reduced-density amorphous InGaZnO4 (ρ = 5.24 g cm⁻³), O atom (bonded to 3 In and 1 Zn; 3.14 Å from the defect) at an O vacancy holding one H (charge -1; as H on metal; the missing O was bonded to 2 In and 1 Zn; nearest metals In at 1.5 Å, In at 1.8 Å, Zn at 2.1 Å, Ga at 3.3 Å and Zn at 3.5 Å); HSE06 on r²SCAN geometries (remark: such values missed their lab check; a learned potential made the glass; it may ionize in a larger cell; metals trap two of the electrons, and in HSE06 such forms are almost never as stable as charge +1); quadrupole coupling C_Q of ¹⁷O 2.57 MHz
amorphous phase of In-Ga-Zn-O with 2:3:1 cation stoichiometry, O atom (bonded to 1 In and 2 Ga at 1.83 to 2.19 Å), sample 8, generated by quenching, no defect introduced; r²SCAN with semicore states (remark: such values missed their lab check; a learned potential made the glass); quadrupole coupling C_Q of ¹⁷O 5.23 MHz
amorphous Ga-Zn oxide (Ga:Zn = 1:1), O atom (bonded to 1 Ga and 3 Zn at 1.87 to 2.11 Å), defect-free, quenched sample 7; r²SCAN with semicore states (remark: such values missed their lab check; a learned potential made the glass); quadrupole coupling C_Q of ¹⁷O 2.34 MHz
amorphous In-Ga-Zn oxide (In:Ga:Zn = 2:1:2), O atom (bonded to 1 In and 2 Zn; 3.43 Å from the defect) at an O vacancy holding one H (charge +1; as H on metal; the missing O was bonded to 2 In and 1 Ga; nearest metals In at 2.0 Å, Ga at 2.0 Å, In at 2.1 Å, Ga at 3.2 Å and Zn at 3.6 Å); DFT-r2SCAN (remark: such values missed their lab check; a learned potential made the glass; includes a lasting rearrangement of the glass); quadrupole coupling C_Q of ¹⁷O -1.49 MHz; field-gradient asymmetry η 0.76
amorphous InZnO_x (In/Zn = 2/1), O atom (bonded to 3 In and 1 Zn at 2.05 to 2.36 Å), sample 5, generated by quenching, no defect introduced; LAK on r²SCAN geometries (remark: such values missed their lab check; a learned potential made the glass); quadrupole coupling C_Q of ¹⁷O -2.04 MHz
amorphous In-Ga oxide (In:Ga = 1:1), O atom (bonded to 2 In and 1 Ga; 2.71 Å from the defect) at an O vacancy with one H 3.4 Å away (charge -1; as H on metal; the missing O was bonded to 3 In and 1 Ga; the metals nearest to the vacant site are In at 1.5 Å, In at 2.0 Å, Ga at 2.2 Å, In at 3.3 Å and Ga at 3.6 Å); HSE06 on r²SCAN geometries (remark: such values missed their lab check; a learned potential made the glass; metals trap two of the electrons, and in HSE06 such forms are almost never as stable as charge +1); quadrupole coupling C_Q of ¹⁷O 4.14 MHz
amorphous Ga-Zn oxide (Ga:Zn = 1:2), O atom (bonded to 1 Ga and 2 Zn; 3.78 Å from the defect) at interstitial H (charge -1; as a hydroxyl; nearest metals Zn at 2.5 Å, Ga at 2.5 Å, Zn at 2.6 Å, Zn at 2.7 Å and Zn at 3.0 Å); DFT-r2SCAN (remark: such values missed their lab check; a learned potential made the glass; metals trap two of the electrons, and in HSE06 such forms are almost never as stable as charge +1; includes a lasting rearrangement of the glass); quadrupole coupling C_Q of ¹⁷O 3.88 MHz; field-gradient asymmetry η 0.78
amorphous phase of In-Ga-Zn-O with 1:4:1 cation stoichiometry, O atom (bonded to 1 In and 2 Ga at 1.84 to 2.16 Å), sample 5, generated by quenching, no defect introduced; LAK on r²SCAN geometries (remark: such values missed their lab check; a learned potential made the glass); quadrupole coupling C_Q of ¹⁷O 5.74 MHz
amorphous InZnO_x (In/Zn = 5/1), O atom (bonded to 2 In and 1 Zn; 3.31 Å from the defect) at an O vacancy holding one H (charge -1; as H on metal; the missing O was bonded to 4 In; nearest metals In at 1.7 Å, In at 2.4 Å, In at 2.4 Å, In at 2.8 Å and Zn at 3.4 Å); DFT-r2SCAN (remark: such values missed their lab check; a learned potential made the glass; metals trap two of the electrons, and in HSE06 such forms are almost never as stable as charge +1); quadrupole coupling C_Q of ¹⁷O 4.26 MHz; field-gradient asymmetry η 0.65
amorphous InGaO_x (In/Ga = 1/2), O atom (bonded to 1 In and 2 Ga; 2.86 Å from the defect) at an O vacancy holding one H (charge +1; as H on metal; the missing O was bonded to 3 Ga; nearest metals Ga at 1.7 Å, Ga at 1.9 Å, Ga at 2.2 Å, In at 3.2 Å and Ga at 3.7 Å); HSE06 on r²SCAN geometries (remark: such values missed their lab check; a learned potential made the glass; includes a lasting rearrangement of the glass); quadrupole coupling C_Q of ¹⁷O 4.85 MHz
amorphous InZnO_x (In/Zn = 1/2), O atom (bonded to 1 In and 3 Zn; 3.80 Å from the defect) at interstitial H (charge -1; as a hydroxyl; nearest metals Zn at 2.4 Å, In at 2.5 Å, Zn at 2.6 Å, In at 2.7 Å and Zn at 2.7 Å); LAK on r²SCAN geometries (remark: such values missed their lab check; a learned potential made the glass; it may ionize in a larger cell; metals trap two of the electrons, and in HSE06 such forms are almost never as stable as charge +1); quadrupole coupling C_Q of ¹⁷O -1.29 MHz
amorphous phase of In-Ga-Zn-O with 2:1:1 cation stoichiometry, O atom (bonded to 2 In, 1 Ga and 1 Zn; 2.84 Å from the defect) at an O vacancy holding one H (charge +1; as H on metal; the missing O was bonded to 1 In, 2 Ga and 1 Zn; nearest metals Ga at 1.8 Å, Zn at 1.8 Å, In at 2.2 Å, Ga at 2.9 Å and In at 3.7 Å); LAK on r²SCAN geometries (remark: such values missed their lab check; a learned potential made the glass); quadrupole coupling C_Q of ¹⁷O 2.11 MHz
amorphous phase of In-Ga-Zn-O with 2:1:3 cation stoichiometry, O atom (bonded to 2 In, 1 Ga and 1 Zn at 1.89 to 2.31 Å), sample 4, generated by quenching, no defect introduced; r²SCAN with semicore states (remark: such values missed their lab check; a learned potential made the glass); quadrupole coupling C_Q of ¹⁷O 2.20 MHz
amorphous In-Ga-Zn oxide (In:Ga:Zn = 3:2:1), O atom (bonded to 2 Ga and 1 Zn; 2.54 Å from the defect) at interstitial H (charge -1; as H on metal; nearest metals Ga at 1.7 Å, Ga at 1.9 Å, Ga at 2.8 Å, Ga at 2.9 Å and In at 3.3 Å); LAK on r²SCAN geometries (remark: such values missed their lab check; a learned potential made the glass; usually not the lowest form at this charge); quadrupole coupling C_Q of ¹⁷O 5.85 MHz
amorphous InZnO_x (In/Zn = 1/3), O atom (bonded to 4 Zn; 2.66 Å from the defect) at an O vacancy with one H 2.5 Å away (charge -1; as H on metal; the missing O was bonded to 1 In and 3 Zn; the metals nearest to the vacant site are Zn at 1.5 Å, Zn at 1.7 Å, In at 2.1 Å, Zn at 2.1 Å and Zn at 3.1 Å); LAK on r²SCAN geometries (remark: such values missed their lab check; a learned potential made the glass; it may ionize in a larger cell; metals trap two of the electrons, and in HSE06 such forms are almost never as stable as charge +1); quadrupole coupling C_Q of ¹⁷O -1.21 MHz
amorphous InGaO_x (In/Ga = 2/1), O atom (bonded to 3 In and 1 Ga at 2.00 to 2.18 Å), sample 7, generated by quenching, no defect introduced; LAK on r²SCAN geometries (remark: such values missed their lab check; a learned potential made the glass); quadrupole coupling C_Q of ¹⁷O -0.94 MHz
amorphous InGaO_x (In/Ga = 1/5), O atom (neighbours Ga at 1.93 Å (which has 5 O), Ga at 1.96 Å (4 O), In at 2.10 Å (6 O), In at 2.28 Å (6 O); 3.58 Å from the defect) at an O vacancy (charge +2; the missing O was bonded to 3 Ga; nearest metals Ga at 1.6 Å, Ga at 2.4 Å, Ga at 3.1 Å, In at 3.3 Å and Ga at 3.6 Å); LAK on r²SCAN geometries (remark: such values missed their lab check; a learned potential made the glass; includes a lasting rearrangement of the glass); quadrupole coupling C_Q of ¹⁷O 3.84 MHz; field-gradient asymmetry η 0.16
amorphous phase of In-Ga-Zn-O with 1:2:1 cation stoichiometry, O atom (bonded to 1 In, 1 Ga and 1 Zn; 3.27 Å from the defect) at an O vacancy (charge +2; the missing O was bonded to 2 Ga and 2 Zn; nearest metals Ga at 2.1 Å, Zn at 2.2 Å, Zn at 2.5 Å, Ga at 2.6 Å and Ga at 3.4 Å); LAK on r²SCAN geometries (remark: such values missed their lab check; a learned potential made the glass); quadrupole coupling C_Q of ¹⁷O 2.45 MHz
amorphous phase of In-Ga-Zn-O with 10:1:1 cation stoichiometry, O atom (bonded to 3 In at 2.02 to 2.05 Å), sample 7, generated by quenching, no defect introduced; r²SCAN with semicore states (remark: such values missed their lab check; a learned potential made the glass); quadrupole coupling C_Q of ¹⁷O 3.55 MHz
amorphous In-Ga-Zn oxide (In:Ga:Zn = 1:3:6), O atom (bonded to 1 In, 1 Ga and 1 Zn; to 1 In, 2 Ga and 1 Zn without the defect; 3.49 Å from the defect) at an O vacancy (charge +2; the missing O was bonded to 2 Ga and 1 Zn; nearest metals Ga at 1.6 Å, Ga at 2.0 Å, Zn at 2.4 Å, Ga at 3.3 Å and Zn at 3.3 Å); HSE06 on r²SCAN geometries (remark: such values missed their lab check; a learned potential made the glass; includes a lasting rearrangement of the glass); quadrupole coupling C_Q of ¹⁷O 5.26 MHz
amorphous GaZnO_x (Ga/Zn = 2/1), O atom (bonded to 2 Ga and 1 Zn; 3.19 Å from the defect) at interstitial H (charge -1; as H on metal; nearest metals Ga at 1.6 Å, Ga at 3.3 Å, Ga at 3.4 Å, Ga at 3.5 Å and Ga at 3.5 Å); DFT-r2SCAN (remark: such values missed their lab check; a learned potential made the glass; usually not the lowest form at this charge; the sign means little, as η is near 1); quadrupole coupling C_Q of ¹⁷O 4.86 MHz; field-gradient asymmetry η 0.95
Ga2O3 in the amorphous phase, O atom (bonded to 3 Ga; 3.63 Å from the defect) at interstitial H (charge -1; as a hydroxyl; nearest metals Ga at 2.4 Å, Ga at 2.5 Å, Ga at 2.6 Å, Ga at 2.6 Å and Ga at 2.9 Å); DFT-r2SCAN (remark: such values missed their lab check; a learned potential made the glass; metals trap two of the electrons; includes a lasting rearrangement of the glass); quadrupole coupling C_Q of ¹⁷O 5.95 MHz; field-gradient asymmetry η 0.23
amorphous InZnO_x (In/Zn = 1/5), O atom (bonded to 4 Zn; 3.84 Å from the defect) at interstitial H (charge -1; as a hydroxyl; nearest metals Zn at 2.5 Å, Zn at 2.5 Å, Zn at 2.6 Å, Zn at 2.7 Å and In at 2.9 Å); LAK on r²SCAN geometries (remark: such values missed their lab check; a learned potential made the glass; it may ionize in a larger cell; metals trap two of the electrons, and in HSE06 such forms are almost never as stable as charge +1; includes a lasting rearrangement of the glass); quadrupole coupling C_Q of ¹⁷O 2.81 MHz
amorphous GaZnO_x (Ga/Zn = 1/5), O atom (neighbours Zn at 1.80 Å (which has 3 O), Ga at 1.91 Å (4 O), Zn at 2.08 Å (4 O); 2.21 Å from the defect) at an O vacancy (charge +2; the missing O was bonded to 1 Ga and 3 Zn; nearest metals Ga at 2.0 Å, Zn at 2.1 Å, Zn at 2.6 Å, Zn at 2.7 Å and Ga at 3.2 Å); LAK on r²SCAN geometries (remark: such values missed their lab check; a learned potential made the glass); quadrupole coupling C_Q of ¹⁷O 4.43 MHz; field-gradient asymmetry η 0.65
amorphous phase of In-Ga-Zn-O with 5:1:6 cation stoichiometry, O atom (bonded to 2 In and 1 Zn; 2.63 Å from the defect) at interstitial H (charge -1; as a hydroxyl; nearest metals Zn at 2.5 Å, Zn at 2.6 Å, Ga at 2.7 Å, In at 2.7 Å and In at 2.8 Å); LAK on r²SCAN geometries (remark: such values missed their lab check; a learned potential made the glass; it may ionize in a larger cell; metals trap two of the electrons, and in HSE06 such forms are almost never as stable as charge +1; includes a lasting rearrangement of the glass); quadrupole coupling C_Q of ¹⁷O 4.37 MHz
amorphous GaZnO_x (Ga/Zn = 5/1), O atom (bonded to 2 Ga and 1 Zn; 3.52 Å from the defect) at an O vacancy holding one H (charge -1; as H on metal; the missing O was bonded to 2 Ga and 2 Zn; nearest metals Zn at 1.6 Å, Ga at 1.8 Å, Ga at 2.1 Å, Zn at 2.2 Å and Ga at 3.2 Å); HSE06 on r²SCAN geometries (remark: such values missed their lab check; a learned potential made the glass; metals trap two of the electrons); quadrupole coupling C_Q of ¹⁷O -2.57 MHz
amorphous In-Ga-Zn oxide (In:Ga:Zn = 1:1:2), O atom (bonded to 1 Ga and 2 Zn; to 1 Ga and 3 Zn without the defect; 1.80 Å from the defect) at an O vacancy holding two H (charge +2; as one H on metal and a hydroxyl; the missing O was bonded to 2 In and 2 Zn; nearest metals Zn at 1.9 Å, In at 2.2 Å, In at 2.5 Å, Zn at 2.6 Å and Ga at 3.3 Å); DFT-r2SCAN (remark: such values missed their lab check; a learned potential made the glass); quadrupole coupling C_Q of ¹⁷O 4.34 MHz; field-gradient asymmetry η 0.34